Crystal; System; Method; IP [eV]
V3PO7; (11-20)-oriented film, ca. 8 Å thick, in the ordered crystal's own setting, outermost V sites occupied by Ti; PBEsol+U; 6.08